DFT results

| formula | space group | case | theory | remark | result | experiment |
|---|---|---|---|---|---|---|
| Y2IrSn2 | C2/m, No. 12 | - | r2SCAN | - | atomic volume 24.1 Å³/atom | - |
| Al4Sb3As | P-43m, No. 215 | - | Boltzmann equation in r2SCAN+rVV10 | - | relative coherence contribution to the lattice thermal conductivity at room temperature (BTE, r2SCAN) 0.00 %; ratio of largest to smallest principal lattice thermal conductivity at room temperature from the phonon Boltzmann equation at the r²SCAN level 1.00; 300 K lattice thermal conductivity (LTC) in the lowest-κ direction from r2SCAN Boltzmann transport calculations 43.72 W/m-K; mean phonon Γ/ω at room temperature (r2SCAN BTE) 0.30 %; average lattice thermal conductivity at room temperature from the Boltzmann transport equation with r2SCAN 43.72 W/m-K | - |
| Co7Al3 | P4/mmm | (105) surface | r2SCAN | - | workfunction 4.85 eV | - |
| Tl3SbBr6 | P21/c, No. 14 | - | r2SCAN with independent particles and HSE06's gap | - | spread of the absorption onset energy E_onset between polarisations 0.31 eV; electronic contribution to the relative permittivity at the independent-particle level 5.23; theoretical maximum solar cell efficiency for a film 500 nm thick 12.9 %; α(589 nm) 0.00 per μm | - |
| Tm3CrO6 | R-3 | - | r2SCAN | - | enthalpy of formation -3.62 eV/atom | - |
| Pb3SnTe4 | Cmmm, No. 65 | - | r2SCAN+rVV10 | - | net spin moment 0.00 μ_B/atom | - |
| AgScS2 | R3m, No. 160 | - | HSE06+D3 | - | calculated energy gap 2.08 eV | - |
| ZrNb3O6 | R-3, No. 148 | - | r2SCAN | - | ρ_calc 5.50 g/cm3; ΔE vs. competing phases -15 meV per atom; crystal binding energy relative to isolated atoms 7.08 eV/atom | - |
| Sc4V2O9 | P-3c1, No. 165 | - | r2SCAN | - | atomic volume 11.2 Å³/atom | - |
| Th5GeSe4 | Immm | - | r2SCAN | - | atomic volume 26.7 Å³/atom | - |
| ZrTi2Ga4 | I4/mmm, No. 139 | - | r2SCAN | - | ρ_calc 6.68 g/cm3; ΔE vs. competing phases -6 meV per atom; crystal binding energy relative to isolated atoms 4.35 eV/atom; density of states at the Fermi level 0.61 per eV per atom | - |
| RhO2 (rhodium(IV) oxide) | Pa-3, No. 205 | - | HSE06 with spin-orbit coupling | - | E_inv (HSE06, negative for inverted bands) -0.48 eV; HSE06+SOC band gap 0.00 eV; topological energy gap from the HSE06 hybrid functional 0.00 eV | - |
| Sn4P3 (tetratin triphosphide) | R-3m, No. 166 | - | linear response in r2SCAN | - | electron-phonon coupling constant λ (r2SCAN) 0.44 | - |
| Y3ScS6 | R3, No. 146 | - | r2SCAN | - | atomic volume 24.3 Å³/atom | - |
| Mn3Ni | P-4m2 | - | r2SCAN | the magnetic order is undecided | largest local moment 3.63 Bohr magnetons; magnetization 0.00 T; magnitude of the spin polarization at the Fermi level 0.00 %; E(lowest non-FM order) − E(FM) -220 meV per magnetic atom | - |
| GeTe2 (germanium ditelluride) | P-3m1, No. 164 | - | optB86b-vdW | - | ρ_calc 6.56 g/cm3; ΔE vs. competing phases 78 meV per atom; density of states at the Fermi level 0.59 per eV per atom | - |
| Li3Au13 | Im-3m, No. 229 | - | r2SCAN | - | atomic volume 16.7 Å³/atom | - |
| Li2PdAl | F-43m | wavelength: 633, thickness: 10 | r2SCAN, for the best-conducting or the mean polarisation | above a zero of ε1 at 4.18 eV that is too damped to count | energy of the first plasmon for the polarisation of highest conductivity or averaged over polarisations 7.42 eV | - |
| ottemannite Sn2S3 | Pnma | - | HSE06+D3 | - | calculated smallest direct band-gap energy Eg,dir 1.10 eV; ρ_calc 4.97 g/cm3; ΔE vs. competing phases 2 meV per atom | density 4.806 g/cm³ (ottemannite, calculated from X-ray cell) |
| TbTiO3F | P21/c, No. 14 | - | HSEsol | - | enthalpy of formation -3.72 eV/atom | - |
| Mg2HgTe3 | Cc | - | r2SCAN+rVV10, from the elastic constants | - | polycrystalline longitudinal sound velocity 3.32 km s⁻¹; polycrystalline transverse sound velocity 1.59 km s⁻¹; Debye temperature (TD) derived from the elastic tensor 163 K | - |
| Mn2Fe5Al | R-3m | double counting: fixed, bands: r2scan, kelvin: 600 | r2SCAN+DMFT at 600 K with a fixed double counting | - | relative change in resistivity for a tenfold reduction in the assumed scattering rate 1 %; DMFT power factor in the paramagnetic state at 600 K 0.1 μW/(cm K²); κe(600 K) from paramagnetic DMFT 11.1 W/m-K | - |
| CuCdGaS3 | Cm, No. 8 | - | HSE06 | - | calculated smallest direct band-gap energy Eg,dir 1.46 eV | - |
| RaGe7N10 | Pc | - | r2SCAN | - | optical dielectric constant 4.75; lowest optical phonon frequency ω_opt(Γ) 35 cm^-1; highest Γ-point phonon frequency including LO–TO splitting 996 cm^-1; mean polar phonon frequency 60 cm^-1 | - |